- HfRhIn (space group P$\bar{6}$2m, No. 189): r²SCAN resistivity times mean free path along worst axis 44.7 ×10⁻¹⁶ Ω m², spin polarisation of current 29 %
- Sc2PtZn (space group P4/mmm): r²SCAN resistivity times mean free path along worst axis 15.5 ×10⁻¹⁶ Ω m²
- Sb$_3$Te$_2$Se$_2$ (space group C2/m, No. 12): r²SCAN+rVV10 resistivity times mean free path along worst axis 41.7 ×10⁻¹⁶ Ω m²
- TaNb$_5$W$_4$ (space group P4/mmm, No. 123): r²SCAN resistivity times mean free path along worst axis 10.1 ×10⁻¹⁶ Ω m²